Calculated properties

Task: estimate the LDA result for a neutral Y vacancy defect in Ca5Y3S8 (R-3m) (pure-element reservoirs, 32-atom supercell) (remark: doubtful: it includes the strain energy of another functional's geometry).
Answer: formation energy 2.69 eV

Task: estimate the PBEsol result for Ni4AgIn (F-43m) (remark: not the ground state; doubtful).
Answer: lattice constant a 6.757 Å

Q: What does SevenNet-l3i5 (machine-learned potential) give for neutral antisite Se on the S sublattice (site 1 of 3) in Zn3Al2S5Se (R3) (pure-element reservoirs, 33-atom supercell)?
A: The formation energy is 0.37 eV.

Task: estimate the MS0 result for CsHg2GaSe4 (I222) (remark: doubtful: it includes the strain energy of another functional's geometry).
Answer: formation energy -0.66 eV/atom

Q: What does PBEsol give for a (10-10) slab of CoIn8 (P-62m) (film 6.7 angstroms in thickness)?
A: The surface energy is 0.56 J/m2.

Task: estimate the vdW-DF-cx result for Sc4BiTeS2 (Pmmm).
Answer: density of states within about 0.4 eV of the Fermi level 0.635 states/eV per atom

Task: estimate the HSE06 result for the (110) surface of NbMnRuIr (F-43m) (6.5 Å film).
Answer: density of states within about 0.2 eV of the Fermi level 0.393 states/eV per atom, spin polarisation near the Fermi level 30.10 % and largest spin moment on one atom 4.375 μB

Task: estimate the HSE06 result for a (11-20) slab of LaPd2Ga (R-3m) (film 6.6 angstroms in thickness).
Answer: theoretical band gap 0.00 eV

Q: What does r²SCAN+D3(BJ) give for a (001) slab of TaPt2 (Pnma) (film 12.8 angstroms in thickness)?
A: The density of states within about 0.2 eV of the Fermi level is 0.468 states/eV per atom.

Task: estimate the LDA result for the (110) surface of SiS2 (Pna21) (13.9 Å film).
Answer: electron affinity 5.26 eV

Q: What does SevenNet-l3i5 (machine-learned potential) give for Mn replacing Si in chalcopyrite CdSiP2 (1 of 10 replaced)?
A: The substitution energy is 0.85 eV.

Task: estimate the r2SCAN result for Fe replacing Cu (next to 8 Cu and 4 Ga) in AuCu5Ga2 (I4/mmm) (1 of 20 replaced).
Answer: density of states within about 0.4 eV of the Fermi level 0.318 states/eV per atom, spin polarisation near the Fermi level -10.68 %, net spin moment of the cell 2.73 μB and largest spin moment on one atom 2.869 μB

Q: What does PBEsol give for a (110) slab of Ag4Cu (C2/c) (film 8.7 angstroms in thickness)?
A: The work function is 4.39 eV.

Task: estimate the TASK result for Li3VS3Se (R3m).
Answer: mean electron effective mass 2.64 m_e

Q: What does r2SCAN give for Ir replacing Fe (site 1 of 2) in h-Fe3O4 (Cmcm) (1 of 18 replaced) (remark: not the ground state; doubtful: the average over energy may be far from the value at the Fermi level itself, and can even change the other way)?
A: The density of states within about 0.4 eV of the Fermi level is 0.379 states/eV per atom.

Task: estimate the HSE12s result for a (010) slab of Nb2Co3Cu (Ama2) (film 12.3 angstroms in thickness) (remark: doubtful: it includes the strain energy of another functional's geometry).
Answer: surface energy 2.13 J/m2